First-principles data

Crystal & Symmetry & Case & Method & Result \\
\hline
Si3N4 (silicon nitride) & - & nitrogen recoil atom, β-Si3N4, 182-atom supercell, T = 0 K, single 20.6 eV recoil event, site not on a 3-fold axis, coordinated by 3 Si, initial velocity ≈3° from [0001] and 34° from the vector to a bonded atom, N lying 2.9 Å along and 0.1 Å off the recoil line & r²SCAN molecular dynamics & elapsed time t at peak PE 40.1 fs; recoil atom displacement at peak potential energy 1.75 Å; shortest N-N interatomic distance in the supercell during the trajectory 1.34 Å; minimum N–Si pair separation r_min attained in the simulation box 1.28 Å; shortest Si-Si interatomic distance in the supercell during the trajectory 2.30 Å \\
Si (silicon) & Fd-3m & silicon recoil atom, PKA coordinated by 4 Si, 144-atom supercell, 0 K, recoil direction [0.03 -1 0.37], 43° from the direction to a bonded neighbor, impact parameter 1.2 Å with the Si atom 4.3 Å ahead, single trajectory, PKA energy 15.7 eV & r²SCAN molecular dynamics & elapsed time t at peak PE 93.6 fs; recoil atom displacement at peak potential energy 2.72 Å; shortest Si-Si interatomic distance in the supercell during the trajectory 1.83 Å \\
MoS2 (molybdenum disulfide) & - & sulfur recoil atom, 2H stacking, CN = 3 (Mo), N = 150 atoms, T = 0 K, lattice from r2SCAN+rVV10, recoil tilted ~3° from [000-1], 128° from the vector to a bonded atom, impact parameter b = 0.2 Å for the Mo 4.7 Å downrange, E_PKA = 8.29 eV, single run & r²SCAN molecular dynamics & elapsed time t at peak PE 124.3 fs; recoil atom displacement at peak potential energy 1.96 Å; shortest Mo-Mo interatomic distance in the supercell during the trajectory 3.02 Å; minimum Mo–S pair separation r_min attained in the simulation box 2.23 Å; shortest S-S interatomic distance in the supercell during the trajectory 1.89 Å \\
HfO2 (hafnium oxide) & - & oxygen recoil atom, monoclinic baddeleyite structure, axes a < b < c, β = 99°, bonded to 3 Hf, 192-atom cell at 0 K, kicked along [0.79 -1 0.68], 33° from pointing at a bonded neighbour, on a line that passes 1.0 Å from the O atom 2.6 Å ahead, one trajectory after a recoil of 29.7 eV & r²SCAN molecular dynamics & elapsed time t at peak PE 46.0 fs; recoil atom displacement at peak potential energy 4.11 Å; shortest Hf-Hf interatomic distance in the supercell during the trajectory 3.00 Å; minimum Hf–O pair separation r_min attained in the simulation box 1.38 Å; shortest O-O interatomic distance in the supercell during the trajectory 1.54 Å \\